Simulation summary

r2SCAN with spin–orbit coupling gives conduction electrons in rock-salt neodymium nitride (remark: The undoped crystal's own electrons and holes change the coefficient by 10 μV/K or more up to 10¹⁸ per cm³ at 300 K, up to 10¹⁹ at 600 K and up to 10²⁰ at 900 K, and the second set's often at heavier doping and lower temperature too. Those values hang on the gap, and on giving electrons and holes the same relaxation time. r2SCAN usually makes a gap too narrow. In the DFT code and without spin-orbit coupling, HSE06 gives these bands a gap of 0.58 eV) a thermopower at 900 K for a doping level of 1e+18 cm⁻³ of -36 μV/K, a thermopower at 900 K for a doping level of 1e+19 cm⁻³ of -50 μV/K and a thermopower at 900 K for a doping level of 1e+20 cm⁻³ of -118 μV/K.
r2SCAN with spin–orbit coupling predicts that conduction electrons in FeGeSe (P21/c, monoclinic) (remark: The undoped crystal's own electrons and holes change the coefficient by 10 μV/K or more up to 10¹⁹ per cm³ at 600 K and up to 10²⁰ at 900 K, and the second set's often at heavier doping and lower temperature too. Those values hang on the gap, and on giving electrons and holes the same relaxation time. r2SCAN usually makes a gap too narrow) has a thermopower at 900 K for a doping level of 1e+18 cm⁻³ of -148 μV/K, a thermopower at 900 K for a doping level of 1e+19 cm⁻³ of -167 μV/K, a thermopower at 900 K for a doping level of 1e+20 cm⁻³ of -264 μV/K and a thermopower at 900 K for a doping level of 1e+21 cm⁻³ of -176 μV/K.
r2SCAN with spin–orbit coupling gives holes in CdIn2GeN4 (I-42m, tetragonal) (remark: The undoped crystal's own electrons and holes change the coefficient by 10 μV/K or more up to 10¹⁹ per cm³ at 600 K and up to 10²⁰ at 900 K, and the second set's often at heavier doping and lower temperature too. Those values, of which some even have their sign reversed, hang on the gap, and on giving electrons and holes the same relaxation time. r2SCAN usually makes a gap too narrow. HSE06 gives these bands a gap of 1.16 eV) a thermopower at 900 K for a doping level of 1e+18 cm⁻³ of -173 μV/K, a thermopower at 900 K for a doping level of 1e+19 cm⁻³ of 64 μV/K, a thermopower at 900 K for a doping level of 1e+20 cm⁻³ of 412 μV/K and a thermopower at 900 K for a doping level of 1e+21 cm⁻³ of 234 μV/K.
HSE06 with spin–orbit coupling predicts that conduction electrons in titanium diantimonide (TiSb2) (I4/mcm, tetragonal) has a thermopower at 900 K for a doping level of 1e+18 cm⁻³ of -29 μV/K, a thermopower at 900 K for a doping level of 1e+19 cm⁻³ of -30 μV/K, a thermopower at 900 K for a doping level of 1e+20 cm⁻³ of -33 μV/K and a thermopower at 900 K for a doping level of 1e+21 cm⁻³ of -55 μV/K.
r2SCAN with spin–orbit coupling gives electrons in Sn3O4 (P42/mbc) a thermopower at 900 K for a doping level of 1e+18 cm⁻³ of -514 μV/K, a thermopower at 900 K for a doping level of 1e+19 cm⁻³ of -319 μV/K, a thermopower at 900 K for a doping level of 1e+20 cm⁻³ of -155 μV/K and a thermopower at 900 K for a doping level of 1e+21 cm⁻³ of -89 μV/K.
HSE06 with spin–orbit coupling gives conduction electrons in strontium orthostannate (Sr2SnO4) (P42/ncm, tetragonal) a thermopower at 900 K for a doping level of 1e+18 cm⁻³ of -516 μV/K, a thermopower at 900 K for a doping level of 1e+19 cm⁻³ of -320 μV/K and a thermopower at 900 K for a doping level of 1e+20 cm⁻³ of -142 μV/K.
HSE06 with spin–orbit coupling gives holes in HZO (HfZrO4) (P-1, triclinic) a thermopower at 900 K for a doping level of 1e+18 cm⁻³ of 786 μV/K, a thermopower at 900 K for a doping level of 1e+19 cm⁻³ of 588 μV/K, a thermopower at 900 K for a doping level of 1e+20 cm⁻³ of 390 μV/K and a thermopower at 900 K for a doping level of 1e+21 cm⁻³ of 193 μV/K.
r2SCAN with spin–orbit coupling predicts that conduction electrons in Sr2LaTa3O11 (Immm, orthorhombic) has a thermopower at 900 K for a doping level of 1e+18 cm⁻³ of -748 μV/K, a thermopower at 900 K for a doping level of 1e+19 cm⁻³ of -550 μV/K, a thermopower at 900 K for a doping level of 1e+20 cm⁻³ of -353 μV/K and a thermopower at 900 K for a doping level of 1e+21 cm⁻³ of -164 μV/K.
HSE06 with spin–orbit coupling gives holes in KH2PO4 (P-1) (remark: The holes are so heavy that they may hop rather than move in bands, which the calculation assumes) a thermopower at 900 K for a doping level of 1e+18 cm⁻³ of 803 μV/K, a thermopower at 900 K for a doping level of 1e+19 cm⁻³ of 605 μV/K, a thermopower at 900 K for a doping level of 1e+20 cm⁻³ of 406 μV/K and a thermopower at 900 K for a doping level of 1e+21 cm⁻³ of 206 μV/K.
HSE06 with spin–orbit coupling gives holes in ZnSiP (C2/m, monoclinic) a thermopower at 900 K for a doping level of 1e+18 cm⁻³ of -14 μV/K, a thermopower at 900 K for a doping level of 1e+19 cm⁻³ of 219 μV/K, a thermopower at 900 K for a doping level of 1e+20 cm⁻³ of 169 μV/K and a thermopower at 900 K for a doping level of 1e+21 cm⁻³ of 72 μV/K.
r2SCAN with spin–orbit coupling predicts that holes in MgPdPt2O6 (Cmmm) (remark: The undoped crystal's own electrons and holes change the coefficient by 10 μV/K or more up to 10¹⁹ per cm³ at 900 K, and the second set's often at heavier doping and lower temperature too. Those values hang on the gap, and on giving electrons and holes the same relaxation time. r2SCAN usually makes a gap too narrow. HSE06 gives these bands a gap of 2.18 eV) has a thermopower at 900 K for a doping level of 1e+18 cm⁻³ of 390 μV/K, a thermopower at 900 K for a doping level of 1e+19 cm⁻³ of 537 μV/K, a thermopower at 900 K for a doping level of 1e+20 cm⁻³ of 356 μV/K and a thermopower at 900 K for a doping level of 1e+21 cm⁻³ of 152 μV/K.
r2SCAN with spin–orbit coupling gives holes in barium metavanadate (BaV2O6) (P-31m, trigonal) a thermopower at 900 K for a doping level of 1e+18 cm⁻³ of 721 μV/K, a thermopower at 900 K for a doping level of 1e+19 cm⁻³ of 524 μV/K, a thermopower at 900 K for a doping level of 1e+20 cm⁻³ of 332 μV/K and a thermopower at 900 K for a doping level of 1e+21 cm⁻³ of 175 μV/K.